First-principles data

According to HISS, the oxygen vacancy with an added fluorine atom near the interface of Al2O3 deposited on In0.5Ga0.5As(110) (interface 1: top In0.5Ga0.5As(110) face/a-Al2O3, site 0.3 Å into the Al2O3) (remark: one site in one model; includes a wider rearrangement of the stack; not checked against measurements) has an energy of reaction for passivation, with the atomic chemical potential fixed by F2 molecules and E_F at the centre of the In0.5Ga0.5As band gap (negative if energy is released) of -3.77 eV and a ΔE_pass for HF → 1/2 H2 passivation (exothermic < 0), E_F at midgap of In0.5Ga0.5As of -0.73 eV.